{"compound": "AlInSb2", "space_group": "P3m1, No. 156", "system": "(11-20)-oriented surface, 9.1-Å-thick slab", "method": "DFT (PBE)", "electron affinity [eV]": 3.9}
{"compound": "In4Al2N4AsP", "space_group": "Cm", "method": "DFT (PBEsol)", "formation energy referenced to the Cm phases of In2AlN2P and In2AlN2As [meV/atom]": 2.094}
{"compound": "CGeSi2", "space_group": "P1, No. 1", "system": "neutral C antisite on the Si site (site 4 of 6), simulation box of 36 atoms", "method": "DFT (PBEsol)", "largest displacement of a host atom [Å]": 0.430}
{"compound": "GeO4Ti", "space_group": "Cmmm, No. 65", "system": "(100)-oriented surface, 9.6-Å-thick slab", "method": "r2SCAN meta-GGA", "remark": "doubtful: it includes the strain energy of another functional's geometry", "γ_surf [J m-2]": 0.9}